Crystal	Symmetry	Case	Theory	Remark	⁷⁵As isotropic hyperfine coupling constant a_iso [MHz]	⁷⁵As dipolar hyperfine coupling A_dip (A∥ = A_iso + 2A_dip) [MHz]
zinc-blende GaAs	F4̄3m, cubic	complex of oxygen on the arsenic site and tin on the gallium site (O_As–Sn_Ga), charge +1, spin 1/2, about C3v symmetry, nucleus: As with 4 Ga at 2.44 to 2.46 Å, 4.81 Å from the atom with the most spin, mean of 3 alike	DD-PBE0 on HSE06 geometries	this charge is never the stable one; the isotropic part lacks core polarization	-2.72	1.17